Cu2NbMg [Fm-3m] was studied in HISS, where its bulk modulus equals 130 GPa.
Within DFT-PBEsol, GaFe4Pt4 [I4/mmm] is found to have a bulk modulus of 217 GPa.
Within DFT-PBEsol, IrYP [P-6m2] is found to have a bulk modulus of 147 GPa.
Within DFT-r2SCAN, Au5NiSb [P4/mmm] (on the lattice of Au5NiAs) is found to have a bulk modulus of 158 GPa.